pyrite-type silicon diphosphide, at the r2SCAN equilibrium geometry | HSE06 + Boltzmann transport with a constant relaxation time (remark: the same calculation in r2SCAN missed its lab check on Hall coefficients for a constant mean free path; the mean Hall coefficient's sign depends on the scattering that is assumed) | ordinary weak-field Hall coefficient at 295 K (negative if electron-like) -11.1 ×10⁻¹⁰ m³/C
InAuLi₂ (No. 216), at the r2SCAN equilibrium geometry | HSE06 + Boltzmann transport with a constant mean free path (remark: the same calculation in r2SCAN missed its lab check) | ordinary weak-field Hall coefficient at 295 K (negative if electron-like) 0.637 ×10⁻¹⁰ m³/C
AuZr₂ (No. 139), at the r2SCAN equilibrium geometry | HSE06 + Boltzmann transport with a constant mean free path (remark: the same calculation in r2SCAN missed its lab check; the lattice has imaginary phonons at 295 K in one or more functionals) | ordinary weak-field Hall coefficient at 295 K (negative if electron-like) (field along a) 7.41 ×10⁻¹⁰ m³/C | ordinary weak-field Hall coefficient at 295 K (negative if electron-like) (field along c) 1.61 ×10⁻¹⁰ m³/C | ordinary weak-field Hall coefficient at 295 K (negative if electron-like) (averaged over directions) 5.48 ×10⁻¹⁰ m³/C
TaGa3 (I4/mmm), r2SCAN structure | LAK + Boltzmann transport with a constant relaxation time (remark: the same calculation in r2SCAN missed its lab check on Hall coefficients for a constant mean free path; the mean Hall coefficient's sign depends on the scattering that is assumed) | ordinary weak-field Hall coefficient at 295 K (negative if electron-like) (field along a) -21.1 ×10⁻¹⁰ m³/C | ordinary weak-field Hall coefficient at 295 K (negative if electron-like) (field along c) 51.2 ×10⁻¹⁰ m³/C | ordinary weak-field Hall coefficient at 295 K (negative if electron-like) (averaged over directions) 2.98 ×10⁻¹⁰ m³/C
Ni2In3 (P-3m1), r2SCAN structure | LAK + Boltzmann transport with a constant mean free path (remark: the same calculation in r2SCAN missed its lab check) | ordinary weak-field Hall coefficient at 295 K (negative if electron-like) (field along a) 2.01 ×10⁻¹⁰ m³/C | ordinary weak-field Hall coefficient at 295 K (negative if electron-like) (field along c) 3.61 ×10⁻¹⁰ m³/C | ordinary weak-field Hall coefficient at 295 K (negative if electron-like) (averaged over directions) 2.54 ×10⁻¹⁰ m³/C
SnCu₃ (No. 194), at the r2SCAN equilibrium geometry | HSE06 + Boltzmann transport with a constant relaxation time (remark: the same calculation in r2SCAN missed its lab check on Hall coefficients for a constant mean free path) | ordinary weak-field Hall coefficient at 295 K (negative if electron-like) (field along a) 1.15 ×10⁻¹⁰ m³/C | ordinary weak-field Hall coefficient at 295 K (negative if electron-like) (field along c) 0.886 ×10⁻¹⁰ m³/C | ordinary weak-field Hall coefficient at 295 K (negative if electron-like) (averaged over directions) 1.06 ×10⁻¹⁰ m³/C
TlMgY (No. 189), at the r2SCAN equilibrium geometry | HSE06 + Boltzmann transport with a constant mean free path (remark: the same calculation in r2SCAN missed its lab check; the mean Hall coefficient's sign depends on the scattering that is assumed; so anisotropic that a polycrystal's value can lie far from the mean) | ordinary weak-field Hall coefficient at 295 K (negative if electron-like) (field along a) -68.6 ×10⁻¹⁰ m³/C | ordinary weak-field Hall coefficient at 295 K (negative if electron-like) (field along c) 134 ×10⁻¹⁰ m³/C | ordinary weak-field Hall coefficient at 295 K (negative if electron-like) (averaged over directions) -1.16 ×10⁻¹⁰ m³/C
IrBaGe₃ (No. 107), at the r2SCAN equilibrium geometry | HSE06 + Boltzmann transport with a constant mean free path (remark: the same calculation in r2SCAN missed its lab check; the mean Hall coefficient's sign depends on the scattering that is assumed) | ordinary weak-field Hall coefficient at 295 K (negative if electron-like) (field along a) -0.459 ×10⁻¹⁰ m³/C | ordinary weak-field Hall coefficient at 295 K (negative if electron-like) (field along c) 1.90 ×10⁻¹⁰ m³/C | ordinary weak-field Hall coefficient at 295 K (negative if electron-like) (averaged over directions) 0.328 ×10⁻¹⁰ m³/C
CuScSi (No. 189), at the r2SCAN equilibrium geometry | PBEsol + Boltzmann transport with a constant relaxation time (remark: the same calculation in r2SCAN missed its lab check on Hall coefficients for a constant mean free path; so anisotropic that a polycrystal's value can lie far from the mean) | ordinary weak-field Hall coefficient at 295 K (negative if electron-like) (field along a) -6.32 ×10⁻¹⁰ m³/C | ordinary weak-field Hall coefficient at 295 K (negative if electron-like) (field along c) 24.5 ×10⁻¹⁰ m³/C | ordinary weak-field Hall coefficient at 295 K (negative if electron-like) (averaged over directions) 3.94 ×10⁻¹⁰ m³/C
In₂IrSr (No. 63), after r2SCAN structural relaxation, unit cell with a < c < b | HSE06 + Boltzmann transport with a constant relaxation time (remark: the same calculation in r2SCAN missed its lab check on Hall coefficients for a constant mean free path; the mean Hall coefficient's sign depends on the scattering that is assumed; so anisotropic that a polycrystal's value can lie far from the mean) | ordinary weak-field Hall coefficient at 295 K (negative if electron-like) (field along a) -2.79 ×10⁻¹⁰ m³/C | ordinary weak-field Hall coefficient at 295 K (negative if electron-like) (field along b) 1.93 ×10⁻¹⁰ m³/C | ordinary weak-field Hall coefficient at 295 K (negative if electron-like) (field along c) 1.57 ×10⁻¹⁰ m³/C | ordinary weak-field Hall coefficient at 295 K (negative if electron-like) (averaged over directions) 0.237 ×10⁻¹⁰ m³/C
ReY₃B₇ (No. 63), after r2SCAN structural relaxation, unit cell with a < c < b | LAK + Boltzmann transport with a constant mean free path (remark: the same calculation in r2SCAN missed its lab check; the mean Hall coefficient's sign depends on the scattering that is assumed) | ordinary weak-field Hall coefficient at 295 K (negative if electron-like) (field along a) -4.98 ×10⁻¹⁰ m³/C | ordinary weak-field Hall coefficient at 295 K (negative if electron-like) (field along b) 6.35 ×10⁻¹⁰ m³/C | ordinary weak-field Hall coefficient at 295 K (negative if electron-like) (field along c) 7.99 ×10⁻¹⁰ m³/C | ordinary weak-field Hall coefficient at 295 K (negative if electron-like) (averaged over directions) 3.12 ×10⁻¹⁰ m³/C
AlPtZr (No. 189), at the r2SCAN equilibrium geometry | PBEsol + Boltzmann transport with a constant mean free path (remark: the same calculation in r2SCAN missed its lab check; so anisotropic that a polycrystal's value can lie far from the mean) | ordinary weak-field Hall coefficient at 295 K (negative if electron-like) (field along a) 5.11 ×10⁻¹⁰ m³/C | ordinary weak-field Hall coefficient at 295 K (negative if electron-like) (field along c) 7.13 ×10⁻¹⁰ m³/C | ordinary weak-field Hall coefficient at 295 K (negative if electron-like) (averaged over directions) 5.79 ×10⁻¹⁰ m³/C
Pb₂Rh₃Se₂ (No. 166), at the r2SCAN equilibrium geometry | PBEsol + Boltzmann transport with a constant relaxation time (remark: the same calculation in r2SCAN missed its lab check on Hall coefficients for a constant mean free path; the mean Hall coefficient's sign depends on the scattering that is assumed) | ordinary weak-field Hall coefficient at 295 K (negative if electron-like) (field along a) -0.964 ×10⁻¹⁰ m³/C | ordinary weak-field Hall coefficient at 295 K (negative if electron-like) (field along c) 2.77 ×10⁻¹⁰ m³/C | ordinary weak-field Hall coefficient at 295 K (negative if electron-like) (averaged over directions) 0.279 ×10⁻¹⁰ m³/C
PtSrSb (No. 187) | r²SCAN + Boltzmann transport with electron-phonon scattering (remark: this method missed its lab check on Hall coefficients for a constant mean free path; without dispersion, so weakly bound layers or chains may lie too far apart; so anisotropic that a polycrystal's value can lie far from the mean) | ordinary weak-field Hall coefficient at 295 K (negative if electron-like) (field along a) 2.59 ×10⁻¹⁰ m³/C | ordinary weak-field Hall coefficient at 295 K (negative if electron-like) (field along c) 5.70 ×10⁻¹⁰ m³/C | ordinary weak-field Hall coefficient at 295 K (negative if electron-like) (averaged over directions) 3.63 ×10⁻¹⁰ m³/C | phonon-limited Hall mobility at 295 K (from the means over directions) 14 cm²/(V s)
OsZrGe (No. 189), at the r2SCAN equilibrium geometry | r²SCAN + Boltzmann transport with a constant relaxation time (remark: this method missed its lab check on Hall coefficients for a constant mean free path; a component's sign depends on the scattering that is assumed; so anisotropic that a polycrystal's value can lie far from the mean) | ordinary weak-field Hall coefficient at 295 K (negative if electron-like) (field along a) 0.627 ×10⁻¹⁰ m³/C | ordinary weak-field Hall coefficient at 295 K (negative if electron-like) (field along c) -16.3 ×10⁻¹⁰ m³/C | ordinary weak-field Hall coefficient at 295 K (negative if electron-like) (averaged over directions) -5.03 ×10⁻¹⁰ m³/C
Cu₂CaGe₂ (No. 139), at the r2SCAN equilibrium geometry | PBEsol + Boltzmann transport with a constant relaxation time (remark: the same calculation in r2SCAN missed its lab check on Hall coefficients for a constant mean free path) | ordinary weak-field Hall coefficient at 295 K (negative if electron-like) (field along a) 0.826 ×10⁻¹⁰ m³/C | ordinary weak-field Hall coefficient at 295 K (negative if electron-like) (field along c) -0.296 ×10⁻¹⁰ m³/C | ordinary weak-field Hall coefficient at 295 K (negative if electron-like) (averaged over directions) 0.452 ×10⁻¹⁰ m³/C
TlPd₃H (No. 221), at the r2SCAN equilibrium geometry | PBEsol + Boltzmann transport with a constant mean free path (remark: the same calculation in r2SCAN missed its lab check; the mean Hall coefficient's sign depends on the scattering that is assumed) | ordinary weak-field Hall coefficient at 295 K (negative if electron-like) 2.56 ×10⁻¹⁰ m³/C
InPd₂ (No. 62), r²SCAN meta-GGA geometry, axes labelled c, a, b from longest to shortest | PBEsol + Boltzmann transport with a constant mean free path (remark: the same calculation in r2SCAN missed its lab check; the mean Hall coefficient's sign depends on the scattering that is assumed; so anisotropic that a polycrystal's value can lie far from the mean) | ordinary weak-field Hall coefficient at 295 K (negative if electron-like) (field along a) 0.731 ×10⁻¹⁰ m³/C | ordinary weak-field Hall coefficient at 295 K (negative if electron-like) (field along b) -2.93 ×10⁻¹⁰ m³/C | ordinary weak-field Hall coefficient at 295 K (negative if electron-like) (field along c) 1.53 ×10⁻¹⁰ m³/C | ordinary weak-field Hall coefficient at 295 K (negative if electron-like) (averaged over directions) -0.223 ×10⁻¹⁰ m³/C
Pb₃La₅P (No. 193), at the r2SCAN equilibrium geometry | PBEsol + Boltzmann transport with a constant relaxation time (remark: the same calculation in r2SCAN missed its lab check on Hall coefficients for a constant mean free path; its Fermi surface is small, so slight doping could change this greatly; the mean Hall coefficient's sign depends on the scattering that is assumed) | ordinary weak-field Hall coefficient at 295 K (negative if electron-like) (field along a) 9.58 ×10⁻¹⁰ m³/C | ordinary weak-field Hall coefficient at 295 K (negative if electron-like) (field along c) -258 ×10⁻¹⁰ m³/C | ordinary weak-field Hall coefficient at 295 K (negative if electron-like) (averaged over directions) -79.5 ×10⁻¹⁰ m³/C
ThCr2Si2-type Pd₂LaAs₂, at the r2SCAN equilibrium geometry | r²SCAN + Boltzmann transport with a constant mean free path (remark: this method missed its lab check) | ordinary weak-field Hall coefficient at 295 K (negative if electron-like) (field along a) 4.07 ×10⁻¹⁰ m³/C | ordinary weak-field Hall coefficient at 295 K (negative if electron-like) (field along c) 2.11 ×10⁻¹⁰ m³/C | ordinary weak-field Hall coefficient at 295 K (negative if electron-like) (averaged over directions) 3.42 ×10⁻¹⁰ m³/C
TaInSe₂ (No. 187), at the r2SCAN equilibrium geometry | PBEsol + Boltzmann transport with a constant relaxation time (remark: the same calculation in r2SCAN missed its lab check on Hall coefficients for a constant mean free path; the lattice has imaginary phonons at 295 K in one or more functionals; a component's sign depends on the scattering that is assumed) | ordinary weak-field Hall coefficient at 295 K (negative if electron-like) (field along a) 3.59 ×10⁻¹⁰ m³/C | ordinary weak-field Hall coefficient at 295 K (negative if electron-like) (field along c) -4.43 ×10⁻¹⁰ m³/C | ordinary weak-field Hall coefficient at 295 K (negative if electron-like) (averaged over directions) 0.915 ×10⁻¹⁰ m³/C
β-Ni3Sb (Fm-3m), r2SCAN structure | r²SCAN + SOC + Boltzmann transport with a constant relaxation time (remark: the same calculation in r2SCAN missed its lab check on Hall coefficients for a constant mean free path; the lattice has imaginary phonons at 295 K in one or more functionals) | ordinary weak-field Hall coefficient at 295 K (negative if electron-like) 0.215 ×10⁻¹⁰ m³/C
La₄B₄Cl₅ (No. 12), r2SCAN-relaxed structure, b < c < a | PBEsol + Boltzmann transport with a constant relaxation time (remark: the same calculation in r2SCAN missed its lab check on Hall coefficients for a constant mean free path; may not be converged; so anisotropic that a polycrystal's value can lie far from the mean; numerically unsure, as it hardly conducts in one direction) | ordinary weak-field Hall coefficient at 295 K (negative if electron-like) (averaged over directions) 69.7 ×10⁻¹⁰ m³/C
B1 yttrium monoselenide, at the r2SCAN equilibrium geometry | HSE06 + Boltzmann transport with a constant relaxation time (remark: the same calculation in r2SCAN missed its lab check on Hall coefficients for a constant mean free path; the lattice has imaginary phonons at 295 K in one or more functionals) | ordinary weak-field Hall coefficient at 295 K (negative if electron-like) -2.39 ×10⁻¹⁰ m³/C